Simulation summary

MgSc2Ba (Fm-3m, No. 225) by PET-OMat-S (machine-learned potential) -> VRH shear modulus G 10.28 GPa, E_Hill 27.56 GPa, stiffness matrix element C11 32.77 GPa, stiffness matrix element C12 26.96 GPa, stiffness matrix element C44 22.21 GPa, VRH Poisson's ratio 0.341
NiFe2Mn (R-3m, No. 166) by MEAM (force field) -> VRH shear modulus G 51.48 GPa, E_Hill 140.0 GPa, stiffness matrix element C11 262.5 GPa, stiffness matrix element C12 129.2 GPa, stiffness matrix element C13 111.1 GPa, stiffness matrix element C33 266.0 GPa
AgNi5 (P4/mmm, No. 123) by DFT-r2SCAN -> average volume per atom 11.7 A^3/atom
SrPd7 (Fm-3m) by DFT-PBEsol -> VRH Poisson's ratio 0.361, polycrystalline longitudinal sound velocity 4.397 km/s, polycrystalline transverse sound velocity 2.050 km/s, Debye temperature from elastic constants 273.2 K
AlLiSi (F-43m, No. 216) by DFT-PBEsol -> VRH shear modulus G 54.93 GPa, E_Hill 128.9 GPa, stiffness matrix element C11 129.8 GPa, stiffness matrix element C12 33.72 GPa, stiffness matrix element C44 60.06 GPa, VRH Poisson's ratio 0.173
GaPdCoTi (I-4m2, No. 119), at a pressure of 4 GPa by DFT-r2SCAN -> density of states within about 0.2 eV of the Fermi energy 0.299 states/eV per atom, mean Fermi velocity ⟨v_F⟩ 2.351 10⁵ m/s
Al3TaTi2 (Cmmm, No. 65) by WC -> density of states within about 0.2 eV of the Fermi energy 0.685 states/eV per atom
Mg2CaSb2 (P-3m1, No. 164), uniaxially strained by +1% along [11-20] by r²SCAN+rVV10 -> calculated E_g^dir 1.904 eV
AuNb2C (R-3m, No. 166), +1.5% biaxial (10-10) strain at constant perpendicular cell length by MACE-MPA-0 (machine-learned potential) -> lowest zone-center optical phonon frequency (negative if imaginary) 62.97 cm^-1
Ni2Ge (P63/mmc, No. 194), under biaxial strain of +1% in the (0001) plane by DFT (LDA) -> density of states within about 0.2 eV of the Fermi energy 0.584 states/eV per atom, E(ε) − E(0) 3.185 meV atom⁻¹, mean biaxial stress (tension positive) 4.606 GPa
Zn2Cd3SSe4 (R3m, No. 160) by LDA+U -> conduction-band effective mass 0.08 m0
NbLuO4 (P4/nbm, No. 125) by mBEEF -> conduction-band effective mass 3.51 m0